According to r2SCAN meta-GGA, tetragonal Sr2OTe in P4/nmm has a volume of 27.2 Å³ per atom.

At the r2SCAN meta-GGA level, monoclinic LuTa3O9 (lutetium tantalum oxide) in P2_1 (spin-unpolarized) shows a volume of 12.1 Å³ per atom.

At the r2SCAN+rVV10 level, Cu2CdGeTe2S2 in C2 shows a volume of 23.5 Å³ per atom.

According to r2SCAN meta-GGA, Li4CuGa3 in P-4m2 has a volume of 13.9 Å³ per atom.

At the r2SCAN meta-GGA level, orthorhombic SrAlO4B in Cccm shows a volume of 14.2 Å³ per atom.

At the r2SCAN meta-GGA level, orthorhombic LaNiSi2 (lanthanum nickel silicide) in Cmcm shows a volume of 18.0 Å³ per atom.

At the r2SCAN meta-GGA level, hexagonal Zn2InGaO5 (zinc indium gallium oxide) in P6_3/mmc shows a volume of 11.7 Å³ per atom.

At the r2SCAN meta-GGA level, rhombohedral GdBiO3 (gadolinium bismuth oxide) in R-3 shows a volume of 15.9 Å³ per atom.

At the r2SCAN meta-GGA level, Y3Sn in P42/n shows a volume of 30.6 Å³ per atom.

At the r2SCAN+rVV10 level, tetragonal SrY2O2 (strontium yttrium oxide) in I4/mmm shows a volume of 27.6 Å³ per atom.

According to rev-vdW-DF2, rucklidgeite (PbBi2Te4) in R-3m has a volume of 34.6 Å³ per atom.

At the r2SCAN meta-GGA level, rhombohedral Li2Cd2O3 (lithium cadmium oxide) in R-3m shows a volume of 10.9 Å³ per atom.

According to r2SCAN meta-GGA, rhombohedral Ra3Sc4O9 (radium scandium oxide) in R-3m has a volume of 14.8 Å³ per atom.

At the optB86b-vdW level, Ta3In in P4/mmm shows a volume of 18.6 Å³ per atom.

At the r2SCAN meta-GGA level, cubic Zr3Al3N (zirconium aluminum nitride) in Fd-3m shows a volume of 16.4 Å³ per atom.

At the r2SCAN meta-GGA level, MnI2·2H2O in C2/m shows a volume of 18.1 Å³ per atom.

According to r2SCAN+rVV10, monoclinic ZnCu2SiSe3S in Cm has a volume of 20.0 Å³ per atom.

At the HSEsol level, monoclinic InTeS in P2_1/c shows a volume of 27.0 Å³ per atom.

At the r2SCAN meta-GGA level, hexagonal MnAl3 intermetallic in P6_3/mmc shows a volume of 15.4 Å³ per atom.

At the r2SCAN+rVV10 level, monoclinic Ba4AsSBr2 in P2/m shows a volume of 35.7 Å³ per atom.

At the r2SCAN meta-GGA level, MgAuF5 in C2/c shows a volume of 13.8 Å³ per atom.

According to r2SCAN meta-GGA, orthorhombic ordered MgTe0.25Se0.75 in Pmn2_1 has a volume of 28.0 Å³ per atom.

According to r2SCAN meta-GGA, orthorhombic Re3Fe13 intermetallic in Amm2 has a volume of 12.2 Å³ per atom.

At the r2SCAN meta-GGA level, Sr4Al6MoO16 in I-4m2 shows a volume of 15.7 Å³ per atom.